Simulation summary

| Compound | Space group | Method | Remark | Result |
|---|---|---|---|---|
| tetragonal Ag₂In₂SbSn | P4mm | MACE-MPA-0 (machine-learned potential) | - | lowest ω_opt(Γ) (< 0 if imaginary) 27.42 cm-1 |
| hexagonal CaClHS | P6₃mc | r2SCAN+rVV10 | - | calculated direct gap Eg,dir 4.512 eV |
| Pt2B | P63/mmc | GGA-PBEsol | - | product of resistivity and electron mean free path along the c direction 9.343 10⁻¹⁶ Ω m²; structural energy difference relative to the Pnnm form 52.79 meV/atom |
| rhombohedral Co₃O₈Rh | R-3m | rVV10 | doubtful | volume per atom 10.5 A^3/atom |
| trigonal MoNbS₃Se | P3m1 | SCAN+rVV10 | - | D(E) averaged from about 0.2 eV below to about 0.2 eV above EF 0.474 states/eV per atom |
| triclinic AuClSe | P-1 | HSE06+D3(BJ) | - | ΔHf -0.17 eV/atom |
| orthorhombic copper germanium telluride (Cu₂GeTe₃) | Imm2 | HSE | - | volume per atom 27.1 A^3/atom |
| tetragonal AsHf | P4/nmm | PET-MAD-S 1.6 (machine-learned potential) | - | volume per atom 19.5 A^3/atom |